Simulation summary

rhombohedral MgRh3CaSr (space group R3m) was studied in TPSS (remark: doubtful: it includes the strain energy of another functional's geometry), where its mixing energy relative to Ca2Rh3Mg and Sr2Rh3Mg in the R-3m structure equals 8.038 meV atom⁻¹.